Computed values

Calculations on amorphous (SiO$_{2}$)$_{0.631}$(MgO)$_{0.225}$(P$_{2}$O$_{5}$)$_{0.07}$(GeO$_{2}$)$_{0.075}$ with r2SCAN with HSE06's shift (remark: a learned potential made the glass) yield a calculated optical band gap (Tauc) of 5.88 eV and a refractive index at 633 nm of 1.536.
With r2SCAN with HSE06's shift, we obtain for amorphous Zr$_{0.56}$Hf$_{0.44}$O$_{1.45}$N$_{0.36}$ (remark: a learned potential made the glass) a calculated optical band gap (Tauc) of 3.63 eV and a refractive index at 633 nm of 2.335.
With r2SCAN with HSE06's shift, we obtain for amorphous (Al$_{2}$O$_{3}$)$_{0.187}$(SrO)$_{0.36}$(HfO$_{2}$)$_{0.307}$(Nb$_{2}$O$_{5}$)$_{0.147}$ (remark: a learned potential made the glass) a calculated optical band gap (Tauc) of 4.65 eV and a refractive index at 633 nm of 1.891.
With r2SCAN with HSE06's shift, we obtain for amorphous Hf$_{0.62}$La$_{0.38}$O$_{0.78}$N$_{0.69}$ (remark: a learned potential made the glass) a calculated optical band gap (Tauc) of 3.20 eV and a refractive index at 633 nm of 2.390.
Calculations on amorphous (Al$_{2}$O$_{3}$)$_{0.661}$(Ta$_{2}$O$_{5}$)$_{0.125}$(TiO$_{2}$)$_{0.214}$ with r2SCAN with HSE06's shift (remark: a learned potential made the glass) yield a calculated optical band gap (Tauc) of 4.55 eV and a refractive index at 633 nm of 1.834.
With r2SCAN with HSE06's shift, we obtain for amorphous Ge38Te25Se23S14 (remark: a learned potential made the glass; this method failed a lab check: Tauc gap, between like materials) a calculated optical band gap (Tauc) of 0.770 eV.
Calculations on amorphous Ge$_{17}$Se$_{63}$S$_{20}$ (at.%) with r2SCAN with HSE06's shift (remark: a learned potential made the glass; this method failed a lab check: Tauc gap, between like materials) yield a calculated optical band gap (Tauc) of 1.83 eV.
Calculations on amorphous (SiO$_{2}$)$_{0.695}$(SrO)$_{0.253}$(Al$_{2}$O$_{3}$)$_{0.053}$ with r2SCAN with HSE06's shift (remark: a learned potential made the glass) yield a calculated optical band gap (Tauc) of 6.66 eV and a refractive index at 633 nm of 1.571.
With r2SCAN with HSE06's shift, we obtain for amorphous Ge$_{47}$Te$_{23}$Se$_{30}$ (at.%) (remark: a learned potential made the glass; this method failed a lab check: Tauc gap, between like materials) a calculated optical band gap (Tauc) of 0.641 eV.
Calculations on amorphous (Ta$_{2}$O$_{5}$)$_{0.352}$(TiO$_{2}$)$_{0.31}$(GeO$_{2}$)$_{0.282}$(Nb$_{2}$O$_{5}$)$_{0.056}$ with r2SCAN with HSE06's shift (remark: a learned potential made the glass) yield a calculated optical band gap (Tauc) of 4.40 eV and a refractive index at 633 nm of 2.053.
Calculations on amorphous Ge$_{17}$As$_{39}$Sb$_{11}$Se$_{33}$ (at.%) with r2SCAN with HSE06's shift (remark: a learned potential made the glass; this method failed a lab check: Tauc gap, between like materials) yield a calculated optical band gap (Tauc) of 0.974 eV.
Calculations on amorphous Si$_{0.62}$Al$_{0.22}$Ca$_{0.16}$O$_{0.76}$N$_{0.65}$ with r2SCAN with HSE06's shift (remark: a learned potential made the glass) yield a calculated optical band gap (Tauc) of 5.28 eV and a refractive index at 633 nm of 1.812.
With r2SCAN with HSE06's shift, we obtain for amorphous (TiO$_{2}$)$_{0.6}$(ZrO$_{2}$)$_{0.28}$(MgO)$_{0.12}$ (remark: a learned potential made the glass) a calculated optical band gap (Tauc) of 4.19 eV and a refractive index at 633 nm of 2.290.
Calculations on amorphous Si40B39Zn21 oxide with r2SCAN with HSE06's shift (remark: a learned potential made the glass) yield a calculated optical band gap (Tauc) of 5.30 eV and a refractive index at 633 nm of 1.547.
Calculations on amorphous Hf$_{0.67}$Zr$_{0.33}$O$_{1.61}$N$_{0.26}$ with r2SCAN with HSE06's shift (remark: a learned potential made the glass) yield a calculated optical band gap (Tauc) of 4.00 eV and a refractive index at 633 nm of 2.225.
Calculations on amorphous (SiO$_{2}$)$_{0.889}$(Na$_{2}$O)$_{0.111}$ with r2SCAN with HSE06's shift (remark: a learned potential made the glass) yield a calculated optical band gap (Tauc) of 6.71 eV and a refractive index at 633 nm of 1.490.